Computed values

At the rSCAN level, tetragonal lead zirconate titanate 50/50 (Pb2ZrTiO6) in P4mm (remark: doubtful: it includes the strain energy of another functional's geometry) shows a relative energy vs. the Amm2 polymorph of -7.17 meV per atom.